Zr4TeSSe6 [Pm] was studied in HSE06+D3(BJ), where its computed energy band gap equals 0.36 eV.

tetragonal CoRu<sub>2</sub>MgC [P4/mmm, #123] was studied in HSE06, where its computed energy band gap equals 0.00 eV.

Within LDA, orthorhombic tungsten tetraboride [Immm, #71] is found to have a computed energy band gap of 0.00 eV.

Within SCAN, tetragonal PdZrHfMg [P4mm, #99] is found to have a computed energy band gap of 0.00 eV.

orthorhombic Ni<sub>2</sub>Co<sub>2</sub>Mn<sub>2</sub>PtFe [Amm2, #38] (1 + 1 superlattice) was studied in TM, where its computed energy band gap equals 0.00 eV.

cubic GaY<sub>3</sub>C [Pm-3m, #221] was studied in HSE06, where its computed energy band gap equals 0.00 eV.

monoclinic TaLuS<sub>4</sub> [P2/m, #10] was studied in HSE06+D3, where its computed energy band gap equals 0.88 eV.

hexagonal GaSc<sub>2</sub>S [P6<sub>3</sub>/mmc, #194] was studied in HSE06, where its computed energy band gap equals 0.00 eV.